Computed values

According to r²SCAN+D3(BJ), ordered Rb0.5Li0.5Cl (space group P4/nmm, no. 129) (ε_[001] = +2.4%, uniaxial) (remark: without LO-TO splitting) has a highest phonon wavenumber at q = 0 (without LO–TO splitting) of 389 cm-1. According to r2SCAN, Mg1 O4 Ti2 (space group Fd-3m, no. 227) ((110) plane strained biaxially by +2%) (remark: without LO-TO splitting) has a highest phonon wavenumber at q = 0 (without LO–TO splitting) of 632 cm-1.